{"formula": "silanol-terminated SiO2(101) in the α-cristobalite structure, αOH = 4.9 OH/nm² (single silanols only)", "case": "reaction O-H* + ReF6 → O-ReF5* + HF (first ligand exchange), surface cell area 1.63 nm²", "xc": "transition-state theory on HSE06-D3(BJ)//r²SCAN+rVV10 with a ωB97M-V cluster correction", "remark": "r2SCAN+rVV10 missed its lab check on barriers", "log10 of the rate constant of crossing the barrier in s⁻¹ (from the adsorbed state, 300 °C)": 6.1, "log10 of the rate constant of crossing the barrier in s⁻¹ (from the adsorbed state, 400 °C)": 6.8}